When monoclinic Y2Ir2In (C2/c, #15) is calculated with r²SCAN, the mean Bader basin volume (Y) is 15.6 Å³, the mean Bader basin volume (Ir) is 27.4 Å³ and the mean Bader basin volume (In) is 22.5 Å³. When tetragonal Sr2Ir4GeSb3 (P-4m2, #115) is calculated with r²SCAN, the absorption of a small sphere in water (400 to 700 nm) is 25 μm²/μm³ and the absorption of a small sphere in water (700 to 1350 nm) is 6.1 μm²/μm³. When triclinic C8H7BF4O2Si (P-1, #2) is calculated with r²SCAN+rVV10 shifted to the HSE06 gap, the refractive index at long wavelengths is 1.64, the electronic permittivity is 2.68, the refractive index at 589 nm is 1.67, the birefringence at long wavelengths is 0.261, the birefringence at 589 nm is 0.294 and the Abbe number is 27. We ran HSE06 on tetragonal Cu2MnO4 (I41/amd, #141) and found that its computed least direct gap is 1.50 eV.